{"formula": "B6Ta4V", "sg": "No. 10", "xc": "r²SCAN", "a-axis lattice constant [Å]": 3.112, "b lattice parameter [Å]": 3.256, "c-axis length [Å]": 11.36, "crystal density [g/cm^3]": 12.23, "average distance from each atom to its closest neighbor [Å]": 2.056, "average bond length from V to its 12 closest atoms [Å]": 2.410}